* S (P32), Mg_S (site 1 of 2), substitution level 1/27: OFR2 (remark: doubtful: it includes the strain energy of another functional's geometry) substitution energy -1.11 eV
* Ca1 In2 Ni2 (I4/mmm), Ca_In^0, 25 atoms per supercell: DFT-HSE06 density of states within about 0.4 eV of the Fermi level 0.430 states/eV per atom
* Cd2 Se3 Zn1 (P31m), As_Se (next to 3 Cd and 1 Zn), substitution level 1/18: DFT-PBEsol (remark: doubtful: the moment doesn't fit the electron count, so bands are partly filled on this k-mesh) net spin moment of the cell 0.500 μB, largest spin moment on one atom 0.115 μB
* CsRbLi4Sb2 (Pmm2), neutral Sb vacancy (site 2 of 2), 32-atom cell: DFT-r2SCAN (remark: doubtful: the moment doesn't fit the electron count, so bands are partly filled on this k-mesh) net spin moment of the cell 0.750 μB, largest spin moment on one atom 0.043 μB